According to MS2, the (100) surface of gamma-TaNO (6.2 Å film) has an ionization energy of 7.48 eV. According to GGA-PBEsol, GeSi₇ (space group No. 146) has a D(E) averaged from about 0.4 eV below to about 0.4 eV above E_F of 0.136 states/eV per atom. At the HSE06 level, the (100) surface of hafnium titanate (space group No. 119) (5.8 Å film) shows an EA of 3.54 eV. At the GGA-PBEsol level, BaCa₂NSb (space group No. 123) shows an elastic stiffness c33 of 101.6 GPa, an elastic stiffness c44 of 30.35 GPa and a VRH Poisson's ratio of 0.197. According to rev-vdW-DF2, a neutral antimony-on-tin antisite defect in SnBiSbTe₄ (space group No. 160) (28-atom cell, from the pure elements) has an E_f of 0.91 eV. According to GGA-PBE, MgSc (space group No. 166) has a D(E) averaged from about 0.4 eV below to about 0.4 eV above E_F of 1.070 states/eV per atom. At the r²SCAN level, a neutral vacancy on the sulfur sublattice (site 3 of 3) in a sheet of SnPt₂S₃Se₃ (27-atom cell) shows a z_max − z_min of the atomic positions of 2.999 Å, a mean outward displacement of first-shell atoms from the defect site of 0.073 Å and a largest displacement magnitude among host-lattice atoms of 0.320 Å. At the vdW-DF-cx level, MnFe2Pt3Ni6 (space group Pmm2) shows a D(E) averaged from about 0.4 eV below to about 0.4 eV above E_F of 0.860 states/eV per atom, a spin polarisation near the Fermi level of -30.70 % and a highest spin moment of any atom of 3.465 Bohr magnetons. According to GGA-PBEsol, arsenic incorporated on the germanium sublattice in GeSi₄C (space group No. 156) (1 in 4) has a substitution energy E_sub of 0.22 eV. According to revPBE, cobalt (space group No. 225) has a net magnetization of 1.62 μB per atom. As measured, it has a saturation moment per atom of 1.7 μB (fcc, bulk phase value). At the GGA-PBEsol level, the (100) surface of Y₂Pd₂Pb (space group No. 127) (7.7 Å film) shows an electron work function of 3.27 eV. At the HSE06 level, the (100) surface of GaAl₄P₅ (space group No. 119) (7.8 Å film) shows a calculated minimum vertical band gap of 2.523 eV. At the GGA-PBEsol level, CoCu5 (space group P-3m1) shows an a-axis length of 2.495 Å and a unit-cell edge length c of 12.37 Å. At the GGA-PBE level, a substitutional platinum atom in hcp gold (1 in 36) shows a D(E) averaged from about 0.4 eV below to about 0.4 eV above E_F of 0.288 states/eV per atom. According to r²SCAN, hafnium silicon selenide (space group No. 129) (under -1% of biaxial strain in the (001) plane) has a calculated gap between the highest occupied and lowest unoccupied levels of 0.000 eV. At the MACE-MPA-0 (machine-learned potential) level, RhCo (space group No. 194) shows a lowest optical-branch frequency at the BZ center (negative for an imaginary mode) of 88.22 cm-1.